isolated ZrO2(111) slab of 5 cation planes built from the cubic P-43m phase, each surface carrying 4 added H2O per 45 Å²; r²SCAN+rVV10 (remark: not checked against measurements; the film left that phase as it relaxed, and what it became depends on the search; some molecules are loosely bound and turn easily; sensitive to the arrangement of H); mean bond length of O bound to 3 cations (at the face with the lower vacuum level): 2.08 Å; mean Bader charge of O bound to 3 cations (at the face with the lower vacuum level): -1.29 e; mean bond length of O bound to 4 cations (at the face with the lower vacuum level): 2.25 Å; mean Bader charge of O bound to 4 cations (at the face with the lower vacuum level): -1.33 e; mean bond length of OH bound to 1 cation (at the face with the lower vacuum level): 2.13 Å; mean Bader charge of OH bound to 1 cation (at the face with the lower vacuum level): -0.70 e
wz-Al0.75Sc0.25N with Ti and compensating vacancies on 12.5% and 4.17% of the cation lattice sites, respectively, zero pressure, one Al28Sc12Ti6N48 SQS, single-domain state; hybrid DFT (HSE06) (remark: not checked against measurements); piezoelectric constant e31: -0.59 C/m²; piezoelectric constant e15: -0.14 C/m²; piezoelectric constant e31,f of a clamped film: -3.91 C/m²
rutile GeO2 (P42/mnm), vacancy of Ge, charge -3, spin 1/2, about C1 symmetry; PBEsol on HSE06 geometries; net spin on all the Ge atoms: -0.02 electrons; net spin on all the O atoms: 1.02 electrons
rhodium silicide (RhSi) (Pnma, no. 62), Si antisite on the Rh site; r²SCAN + dilute-defect thermodynamics (remark: not checked against measurements); effective (Arrhenius) formation energy at 300 °C (stoichiometric crystal): 2.98 eV; effective (Arrhenius) formation energy at 300 °C (0.2 at.% excess Rh): 6.21 eV; effective (Arrhenius) formation energy at 300 °C (0.2 at.% excess Si): 0.00 eV
an adlayer of atomic N on Pt(111), 1.29 nm² cell; rev-vdW-DF2; work function (5.4 per nm²): 6.13 eV; mean Bader charge per adsorbate (5.4 per nm²): -0.59 e; work function (7.0 per nm²): 6.27 eV; mean Bader charge per adsorbate (7.0 per nm²): -0.57 e; work function (9.3 per nm²): 6.49 eV; mean Bader charge per adsorbate (9.3 per nm²): -0.56 e
amorphous In-Ga-Zn oxide (In:Ga:Zn = 1:4:1), O vacancy (charge +1; the missing O was bonded to 1 In and 2 Ga; nearest metals In at 1.2 Å, Ga at 2.6 Å, Ga at 3.1 Å, Ga at 3.3 Å and Zn at 3.4 Å); HSE06 on r²SCAN geometries (remark: not checked against measurements; a learned potential made the glass; this form is never the stable one in HSE06); standard deviation of the whole ESR pattern from In, Ga and H hyperfine splittings: 887.9 mT; standard deviation of the whole ESR pattern from In, Ga and H hyperfine splittings (without the nucleus that adds most): 7.0 mT; participation ratio of the spin (as a share of a cell of about 170 atoms): 0.017
reaction of the OH⁻ ion with Si(SiH3)(SnH3)(OH)-H (a cluster model of SiGeSn) in water that breaks the Si-H bond, plus 3 explicit H2O, etchant conc. 1 M, proceeding associatively; r²SCAN-D4/SMD//B3LYP-D4 (remark: this method missed its lab check; the change with temperature is unreliable); log10 of the Eyring rate per bond in s⁻¹ (80 °C, 1 mol/L of etchant): 4.4
a-SiO2 with an OH site density of 4.1 sites/nm², reaction [C5H15N2Si]* + Ru(tmm)(CO)3 → [C5H15N2Si]Ru(tmm)(CO)2* + CO (Ru(tmm)(CO)3 = tricarbonyl(trimethylenemethane)ruthenium) at a full inhibitor layer of tris(dimethylamino)(methyl)silane (bound by SiMe(NMe2)3 + H* → SiC5H15N2* + C2H7N; 1.4 per nm²), less one molecule per cell,, at a gas pressure of 10 Pa, in a 1.45 nm² simulation cell; transition-state theory on rev-vdW-DF2//r²SCAN+rVV10 (remark: not checked against measurements; an unconfirmed saddle; one patch of a glass that a learned potential made; the slab has a lower form; with estimated vibrations); log10 of the net rate per site in s⁻¹, ignoring competing reactions (150 °C): -23.9; log10 of the net rate per site in s⁻¹, ignoring competing reactions (250 °C): -19.6; log10 of the net rate per site in s⁻¹, ignoring competing reactions (350 °C): -16.6
O monovacancy close to the am-Al2O3/beta-Ga2O3(-201) heterointerface, 1.1 Å into the amorphous Al2O3 from interface 1, total charge +2, reaction: H in the O vacancy + H on a nearby anion → the vacancy + H2; HSE06 + transition-state theory with a kT/h prefactor (remark: one path at one site in one model; the reactants have a lower arrangement; not checked against measurements); log10 of the zero-point-corrected forward rate per second (at 125 °C): 8.3; log10 of the zero-point-corrected forward rate per second (at 400 °C): 10.4
hydrogen-passivated silicon (110) surface, reaction BCl3(g) + H* → BCl2* + HCl(g) (exchange with a surface group; the two bonds swap partners) at a surface Si atom, slab model with a 1.25 nm² lateral cell; rev-vdW-DF2//r²SCAN+rVV10 (remark: not checked against measurements); activation barrier (from the adsorbed state): 1.82 eV; transition-state energy (relative to the separated reactants): 1.55 eV; reverse barrier (from the adsorbed products): 0.91 eV; overall barrier (largest rise from any state to a later one, desorption included): 1.82 eV
zinc oxide (ZnO), H interstitial defect, charge state +1; hybrid DFT (HSE06) (remark: its small supercell probably lowers the symmetry); distance from H to O (the nearest O): 0.96 Å; distance from H to Zn (the nearest Zn): 2.11 Å; distance from H to Zn (the 2nd to 4th nearest Zn): 2.47 Å
decomposition of surface-bound CH2CHO to surface-bound CH2CO and hydrogen adatom on Ru(0001); harmonic transition-state theory on rev-vdW-DF2 (remark: this method missed its lab check on barriers); log10 of the forward rate constant in s⁻¹ (200 °C): 12.1; log10 of the forward rate constant in s⁻¹ (300 °C): 12.3; log10 of the forward rate constant in s⁻¹ (400 °C): 12.5; log10 of the backward rate constant in s⁻¹ (300 °C, per site at unit coverages): 8.6
gas-phase reaction [BCl2(OtBu)]2 → 2 BCl2(OtBu); CCSD(T)//PBE0-D3(BJ) (remark: not checked against measurements); dissociation enthalpy at 298 K: 49.4 kJ/mol
the gas-phase dissociation As(SiH3)3 → As(SiH3)2 + SiH3; PBE0-D3(BJ)//ωB97X-D3(BJ) (remark: not checked against measurements); bond dissociation energy at 0 K: 2.84 eV
amorphous Al2O3 with 7.2 OH per nm², reaction Mo(CO)6 → Mo(CO)5* + CO at a full inhibitor layer of acetic acid (bound by AcOH + OH* → C2H3O2* + H2O; 5.4 per nm²), 1.11 nm² cell, gas at 10 Pa; transition-state theory on optB88-vdW//r²SCAN+rVV10 (remark: not checked against measurements; a surface atom is drawn up, over an unknown barrier; an unconfirmed saddle; one patch of a glass that a learned potential made; the reference layer relaxed to a lower form; the slab has a lower form; with estimated vibrations); log10 of the net rate per site in s⁻¹, ignoring competing reactions (150 °C): -23.4; log10 of the net rate per site in s⁻¹, ignoring competing reactions (250 °C): -18.8; log10 of the net rate per site in s⁻¹, ignoring competing reactions (350 °C): -15.7
Ti-O bond breaking by acid hydrolysis (H3O⁺, aqueous) in the Ti(OH)3-OTi(OH)3 cluster model of TiO2, extra explicit H2O: 3, etchant: 1 mol/L, reaction type: hydrolysis; r²SCAN-D4/SMD//B3LYP-D4 (remark: this method missed its lab check; includes the metal's uptake of water; the metal may hold too few waters; forms with a further bridge, which can be much lower, were left out); Gibbs energy of the reactant complex relative to the separated reactants (25 °C): -0.6 kJ/mol; Gibbs energy of the transition state relative to the separated reactants (Ti-O breaks, 25 °C): 37.5 kJ/mol; Gibbs energy of the product complex relative to the separated reactants (25 °C): 29.5 kJ/mol